Zn2MnO4 (Imma) by r2SCAN+U+rVV10 → mass per unit volume 5.76 g cm⁻³
Nb4SiC3 MAX phase by DFT (r2SCAN) → mass per unit volume 7.19 g cm⁻³, energy relative to competing phases 57 meV/atom, atomisation energy per atom 7.27 eV/atom, Fermi-level density of states 0.45 per eV per atom
TiTaCr (Imma) by DFT (r2SCAN) → mass per unit volume 9.53 g cm⁻³, atomisation energy per atom 5.19 eV/atom, Fermi-level density of states 1.214 per eV per atom
RhO (R-3m) by DFT (r2SCAN) → mass per unit volume 8.47 g cm⁻³, atomisation energy per atom 4.78 eV/atom, Fermi-level density of states 0.669 per eV per atom
Sr2AuCdSnBi (P3m1) by r2SCAN+rVV10 → mass per unit volume 7.94 g cm⁻³, energy relative to competing phases 57 meV/atom, atomisation energy per atom 3.23 eV/atom, Fermi-level density of states 0.03 per eV per atom
Co2Ni (P-3m1) by DFT (r2SCAN) → mass per unit volume 8.97 g cm⁻³, energy relative to competing phases 39 meV/atom, atomisation energy per atom 4.68 eV/atom, Fermi-level density of states 0.60 per eV per atom
SrMg2O3 (Pmmn) by DFT (r2SCAN) → mass per unit volume 4.03 g cm⁻³, energy relative to competing phases 69 meV/atom, atomisation energy per atom 5.19 eV/atom
Y5C3P (Cmcm) by DFT (r2SCAN) → mass per unit volume 4.92 g cm⁻³, energy relative to competing phases 5 meV/atom, atomisation energy per atom 5.96 eV/atom, Fermi-level density of states 0.02 per eV per atom
La4AsO2 (P3m1) by r2SCAN+rVV10 → mass per unit volume 5.68 g cm⁻³, energy relative to competing phases 124 meV/atom, atomisation energy per atom 5.86 eV/atom, Fermi-level density of states 0.17 per eV per atom
GeTeSe (Pmmn) by r2SCAN+rVV10 → mass per unit volume 5.35 g cm⁻³, energy relative to competing phases 74 meV/atom, atomisation energy per atom 3.19 eV/atom, Fermi-level density of states 0.24 per eV per atom; vs experimental value: GeTeSe (α): density 5.6 g/cm³
Sr15Ti6Tc4O35 (Immm) by DFT (r2SCAN) → mass per unit volume 5.40 g cm⁻³, energy relative to competing phases 0 meV/atom, atomisation energy per atom 6.05 eV/atom
Co7Ge (Im-3m) by DFT (r2SCAN) → mass per unit volume 8.90 g cm⁻³, atomisation energy per atom 4.60 eV/atom, Fermi-level density of states 0.77 per eV per atom
Mg3IrO6 (R-3) by DFT (r2SCAN) → mass per unit volume 5.75 g cm⁻³, energy relative to competing phases 28 meV/atom, atomisation energy per atom 5.00 eV/atom
Zn3MoO6 (R3) by DFT (r2SCAN) → mass per unit volume 5.98 g cm⁻³, energy relative to competing phases 67 meV/atom, atomisation energy per atom 4.49 eV/atom
W3Se5S5 (P1) by r2SCAN+rVV10 → mass per unit volume 6.45 g cm⁻³, energy relative to competing phases 16 meV/atom, atomisation energy per atom 4.74 eV/atom
FeGa2S5 (Pnma) by r2SCAN+rVV10 → mass per unit volume 3.66 g cm⁻³, energy relative to competing phases 132 meV/atom, atomisation energy per atom 3.89 eV/atom
CdCoFe2V2O10 (Pmn21) by DFT (r2SCAN) → mass per unit volume 4.32 g cm⁻³, energy relative to competing phases 73 meV/atom, atomisation energy per atom 5.22 eV/atom
CuPtSe2 (Pmmm) by r2SCAN+rVV10 → mass per unit volume 8.21 g cm⁻³, atomisation energy per atom 4.11 eV/atom, Fermi-level density of states 0.306 per eV per atom
TiB4 (P63/mmc) by DFT (r2SCAN) → mass per unit volume 3.64 g cm⁻³, energy relative to competing phases 330 meV/atom, atomisation energy per atom 6.23 eV/atom
YAuF6 (P4212) by DFT (r2SCAN) → mass per unit volume 5.87 g cm⁻³, energy relative to competing phases 28 meV/atom, atomisation energy per atom 4.41 eV/atom
CuTiS2 (P2/m) by r2SCAN+rVV10 → mass per unit volume 4.51 g cm⁻³, atomisation energy per atom 4.93 eV/atom, Fermi-level density of states 0.482 per eV per atom
Mg3SbP (Pnma) by r2SCAN+rVV10 → mass per unit volume 3.24 g cm⁻³, energy relative to competing phases 43 meV/atom, atomisation energy per atom 2.97 eV/atom
Zr2Mn3Si (P63/mmc) by DFT (r2SCAN) → mass per unit volume 6.39 g cm⁻³, energy relative to competing phases 68 meV/atom, atomisation energy per atom 4.69 eV/atom, Fermi-level density of states 0.62 per eV per atom
La2Th3 (I4/mmm) by r2SCAN+rVV10 → mass per unit volume 9.83 g cm⁻³, energy relative to competing phases 8 meV/atom, atomisation energy per atom 5.50 eV/atom, Fermi-level density of states 1.24 per eV per atom
MoOs8Ir (Amm2) by DFT (r2SCAN) → mass per unit volume 21.23 g cm⁻³, energy relative to competing phases 30 meV/atom, atomisation energy per atom 7.83 eV/atom, Fermi-level density of states 0.58 per eV per atom
La2ZnO4 (P21/c), ISPIN = 1 by r2SCAN+rVV10 → mass per unit volume 6.38 g cm⁻³, atomisation energy per atom 6.16 eV/atom
CuGeO3 (Cc) by r2SCAN+U → mass per unit volume 6.44 g cm⁻³, energy relative to competing phases 125 meV/atom; vs experimental value: CuGeO3 (Pmma): density 5.11 g/cm³
BaSnRuO5 (R-3m) by DFT (r2SCAN) → mass per unit volume 7.11 g cm⁻³, energy relative to competing phases 54 meV/atom, atomisation energy per atom 5.16 eV/atom, Fermi-level density of states 0.07 per eV per atom
GaHfSbO6 (P321) by r2SCAN+rVV10 → mass per unit volume 7.69 g cm⁻³, energy relative to competing phases 29 meV/atom, atomisation energy per atom 5.80 eV/atom
ThTi6N2 (P21212), ISPIN = 1 by DFT (r2SCAN) → mass per unit volume 6.46 g cm⁻³, atomisation energy per atom 5.79 eV/atom, Fermi-level density of states 0.542 per eV per atom
Ge2Te (P3m1) by r2SCAN+rVV10 → mass per unit volume 5.90 g cm⁻³, energy relative to competing phases 39 meV/atom, atomisation energy per atom 3.55 eV/atom, Fermi-level density of states 0.11 per eV per atom
MgSc4ON4 (I4/m) by DFT (r2SCAN) → mass per unit volume 4.12 g cm⁻³, energy relative to competing phases 56 meV/atom, atomisation energy per atom 6.26 eV/atom